According to rev-vdW-DF2, the band of the antisymmetric deformation of CH3 bonded to Si (2 modes per cell) at the reacting site after the step SiH3CH3(g) → SiH2CH3* + H* (at two bonded surface atoms (bare Si and bare Si)) on otherwise H-passivated (110) surface of Si (1.3 nm² cell) (remark: not checked against measurements; the product may have lower forms) has an absolute IR intensity A per cell (E-field perpendicular to the surface) of 0.7 km/mol. According to PBEsol, the band of the symmetric N-H stretch of weakly hydrogen-bonded NH2 bonded to Al (6 modes per cell) on AlN(10-10) with all Al on-top sites singly occupied by NH2 and all N on-top sites by H (0.9 nm² cell) (remark: not checked against measurements) has an absolute IR intensity A per cell (E-field perpendicular to the surface) of 0.9 km/mol.